## Mg2HgZnS4 (Cm, monoclinic), (010) plane strained biaxially by +3%
TASK results
onset energy of strong light absorption (abs. coeff. 10/μm): 3.251 eV
reflectance at 589 nm: 14.90 %
refractive index at 589 nm: 2.257
Im(ñ) at 589 nm: 0.001
refractive index at 193 nm: 2.430
Im(ñ) at 193 nm: 0.562

## Y2Cu4Sb5 (I4/mmm)
r²SCAN results
formation enthalpy: -0.47 eV per atom

## ordered Hf0.2Ti0.8N (Immm, orthorhombic), -0.5% uniaxial strain parallel to [010]
rev-vdW-DF2 results
DOS near EF (about ±0.2 eV): 0.417 states/eV per atom

## GeP4S7 (P-3m1, trigonal)
rev-vdW-DF2 results
computed smallest direct gap: 0.482 eV